| crystal | case | functional | net atomic charge of zinc from intrinsic atomic orbitals [e] | q_IAO(C₂H₃N₃ ligand) [e] | q_IAO(C₂H₂N₃ ligand) [e] | average IAO charge per water ligand [e] | most positive IAO partial charge among the hydrogen atoms [e] |
|---|---|---|---|---|---|---|---|
| [Zn(C₂H₂N₃)(C₂H₃N₃)(H₂O)₄]⁺ in aqueous solution | octahedral, singlet, ligand bound by 2 ring N, protonated at ring N; ligand, in any protonation state: 1,2,4-triazole | ωB97M-V/SMD//B3LYP-D4 with no outer waters | 1.55 | 0.15 | -0.79 | 0.03 | 0.429 |